At the r2SCAN meta-GGA level, CuBSe2 (Pna21, No. 33) (remark: signs depend on the cell's orientation) shows a SHG coefficient d33 of -15.7 pm/V, a SHG coefficient d31 of 7.32 pm/V and a SHG coefficient d32 of 2.87 pm/V.
According to r²SCAN+SOC, holes in SbSe (Imm2) (remark: The undoped crystal's own electrons and holes change the coefficient by 10 μV/K or more up to 10²⁰ per cm³ at 300 K, up to 10²⁰ at 600 K and up to 10²⁰ at 900 K, and the second set's often at heavier doping and lower temperature too. Those values, of which some even have their sign reversed, hang on the overlap, and on giving electrons and holes the same relaxation time. r2SCAN can close a real gap. HSE06 gives these bands a gap of 0.02 eV) has a Seebeck coefficient at 900 K and a carrier concentration of 1e+18 cm⁻³ of -18 μV K⁻¹, a Seebeck coefficient at 900 K and a carrier concentration of 1e+19 cm⁻³ of -8 μV K⁻¹, a Seebeck coefficient at 900 K and a carrier concentration of 1e+20 cm⁻³ of 73 μV K⁻¹ and a Seebeck coefficient at 900 K and a carrier concentration of 1e+21 cm⁻³ of 102 μV K⁻¹.
According to r²SCAN+U and HSE06, SnV3O8 (Cm, No. 8) has a largest squared electromechanical coupling factor for thickness-shear vibration of 9.5 %, a maximum e_31,f of 1.91 C m⁻² and a highest figure of merit for piezoelectric energy harvesting of 10.3 GPa.
At the r2SCAN meta-GGA level, FeB-type YPt shows a 0 K compliance matrix element S11 of 14.4 1/TPa, a 0 K compliance matrix element S22 of 15.6 1/TPa, a 0 K compliance matrix element S33 of 11.6 1/TPa, a 0 K compliance matrix element S12 of -7.53 1/TPa, a 0 K compliance matrix element S13 of -1.88 1/TPa and a 0 K compliance matrix element S23 of -6.76 1/TPa.
According to r²SCAN+SOC, electrons in YAlS3 (Pnma) has a Seebeck coefficient at 300 K and a carrier concentration of 1e+18 cm⁻³ of -602 μV K⁻¹, a Seebeck coefficient at 300 K and a carrier concentration of 1e+19 cm⁻³ of -405 μV K⁻¹, a Seebeck coefficient at 300 K and a carrier concentration of 1e+20 cm⁻³ of -217 μV K⁻¹ and a Seebeck coefficient at 300 K and a carrier concentration of 1e+21 cm⁻³ of -83 μV K⁻¹.
At the r2SCAN meta-GGA level, Mg4SiS6 (Cc, No. 9) shows a largest squared electromechanical coupling factor for thickness-shear vibration of 7.1 %, a maximum e_31,f of 0.51 C m⁻² and a highest figure of merit for piezoelectric energy harvesting of 2.6 GPa.
According to r2SCAN meta-GGA, NdMg12 (I4/mmm) has a Δa/a_0 in percent at a ΔV/V_0 of 1% of 0.33 and a per cent change in c-axis length for a unit-cell volume change of 1 per cent of 0.35.
According to r2SCAN meta-GGA, SrTa4O11 (P6322, No. 182) has an average linear thermal expansivity at T = 300 K of 4.8 ppm/K, a linear thermal expansivity α averaged over the range 300–1000 K of 5.9 ppm/K, a coefficient of thermal expansion at 300 K in the full quasiharmonic approximation of 5.0 ppm/K, an average Gruneisen parameter at 300 K of 1.11, a rate of pressure rise with temperature at constant volume at 300 K of 2.6 MPa/K and a zero-point lattice expansion ΔV/V of 0.54 % of volume.